Simulation summary

PBEsol on rescaled r2SCAN geometries predicts that trigonal Pt2Al3 (P-3m1) (remark: not checked against measurements) has a bulk ballistic conductance per area at 300 K (along [1-210]) of 0.485 ×10¹⁵ S/m².